Simulation summary

Q: What does r²SCAN give for TaNbTiN3 (Amm2)?
A: The formation energy is -1.4 eV per atom.

Q: What does HSE give for tetragonal Ba1 Li2 P2 (I4/mmm, #139)?
A: The formation energy is -0.9 eV per atom.

Task: estimate the DFT-LDA result for cubic As1 Ga1 Ni1 (F-43m, #216).
Answer: formation energy -0.3 eV per atom

Task: estimate the r²SCAN result for Nb2Ni2SiGe (Imma).
Answer: formation energy -0.6 eV per atom